SiCl3F on the silicon-terminated (021) surface of C49-phase TiSi2 (lattice parameters a < c < b) by detailed balance with unit sticking on r²SCAN+rVV10//rev-vdW-DF2 (remark: the same calculation in rev-vdW-DF2 missed its lab check on binding energies) -> base-10 logarithm of the desorption rate constant in s⁻¹ at 200 °C 13.0, base-10 logarithm of the desorption rate constant in s⁻¹ at 300 °C 13.4, base-10 logarithm of the desorption rate constant in s⁻¹ at 400 °C 13.7
O2 on the (10-15) surface of ruthenium by detailed balance with unit sticking on rev-vdW-DF2 (remark: this method missed its lab check on binding energies; some starts fell apart, so it may be short-lived) -> base-10 logarithm of the desorption rate constant in s⁻¹ at 200 °C -13.4, base-10 logarithm of the desorption rate constant in s⁻¹ at 300 °C -8.3, base-10 logarithm of the desorption rate constant in s⁻¹ at 400 °C -4.7
SiCl2I2/MoSi2(110) (tetragonal phase, Mo/Si-terminated) by detailed balance with unit sticking on RPBE//rev-vdW-DF2 (remark: the same calculation in rev-vdW-DF2 missed its lab check on binding energies) -> base-10 logarithm of the desorption rate constant in s⁻¹ at 200 °C 5.8, base-10 logarithm of the desorption rate constant in s⁻¹ at 300 °C 7.7, base-10 logarithm of the desorption rate constant in s⁻¹ at 400 °C 9.1
AlH2(acac) adsorbed on the Mo(110) surface, acac: acetylacetonate by detailed balance with unit sticking on rev-vdW-DF2 (remark: this method missed its lab check on binding energies; some starts fell apart, so it may be short-lived) -> base-10 logarithm of the desorption rate constant in s⁻¹ at 200 °C -18.1, base-10 logarithm of the desorption rate constant in s⁻¹ at 300 °C -11.5, base-10 logarithm of the desorption rate constant in s⁻¹ at 400 °C -6.9
AlCpCl2 adsorbed on Al-terminated RuAl(100) by detailed balance with unit sticking on rev-vdW-DF2 (remark: this method missed its lab check on binding energies) -> base-10 logarithm of the desorption rate constant in s⁻¹ at 200 °C -7.8, base-10 logarithm of the desorption rate constant in s⁻¹ at 300 °C -3.3, base-10 logarithm of the desorption rate constant in s⁻¹ at 400 °C -0.3